Calculated properties

- InGaSe3 (R32): DFT-PBEsol (remark: doubtful: it includes the strain energy of another functional's geometry) heat of formation -0.4 eV/atom
- AlB<sub>5</sub>N<sub>6</sub> (Amm2, #38): DFT (LDA) (remark: doubtful: it includes the strain energy of another functional's geometry) heat of formation -1.4 eV/atom
- tetragonal BaCaSn2O6 (No. 123): DFT-PBEsol (remark: doubtful: it includes the strain energy of another functional's geometry) heat of formation -2.2 eV/atom
- MoTe<sub>2</sub>, two-dimensional structure: DFT-PBE heat of formation -0.3 eV/atom